First-principles data

Crystal, System, Functional, Remark, Result
reaction Rh(MeCp)(chd)* → Rh(chd)* + (MeCp)* on Rh(211) precovered with 1.7 (MeCp) per nm², "1.78 nm² cell, chd: 1,3-cyclohexadiene", harmonic transition-state theory on rev-vdW-DF2, "this method missed its lab check on clean surfaces' barriers; an adsorbed state may be short-lived; the layer has a lower arrangement that the search missed; the barrier may be far too high, as the top wasn't joined to the reactant; no saddle, as the path falls straight to the products; may be too fast, as any rise to the separated fragments isn't counted", log10 of the forward rate constant in s⁻¹ (200 °C) 8.9; log10 of the forward rate constant in s⁻¹ (300 °C) 9.5; log10 of the forward rate constant in s⁻¹ (400 °C) 10.0
the reaction HI* → H* + I* on Ir(111) precovered with 7.8 CO per nm², 1.03 nm² cell, harmonic transition-state theory on rev-vdW-DF2, "this method missed its lab check on clean surfaces' barriers; the layer rearranges into a higher form than its reference, and a lower one may exist; an adsorbed state may be short-lived; the saddle is mainly another motion than the bond's breaking", log10 of the forward rate constant in s⁻¹ (200 °C) 12.2; log10 of the forward rate constant in s⁻¹ (300 °C) 12.3; log10 of the forward rate constant in s⁻¹ (400 °C) 12.3
surface reaction HCOOH_ads → COOH_ads + H_ads on Ru(0001) with 4.9 × 10¹⁴ cm⁻² of preadsorbed C₂H₅, 1.02 nm² of surface per periodic cell, harmonic transition-state theory on optB88-vdW//rev-vdW-DF2, "the same calculation in rev-vdW-DF2 missed its lab check on clean surfaces' barriers; the layer has a lower arrangement that the search missed; the search may have missed a lower arrangement of the layer; the barrier may be far too high, as the top wasn't joined to the reactant; no saddle, as the path falls straight to the products", "log10 of the forward rate constant in s⁻¹ (200 °C) 9.6; log10 of the forward rate constant in s⁻¹ (300 °C) 10.2; log10 of the forward rate constant in s⁻¹ (400 °C) 10.5; log10 of the backward rate constant in s⁻¹ (300 °C, per site at unit coverages) 4.1"